{"formula": "ordered Cs0.2Rb0.8Br(110) surface", "sg": "I4/mmm, tetragonal", "case": "thickness t = 3.5 Å", "xc": "vdW-DF-C09", "ionization potential [eV]": 5.32}
{"formula": "HfS2Se2Ti", "case": "isolated sheet", "xc": "HSE", "ionization potential [eV]": 6.06}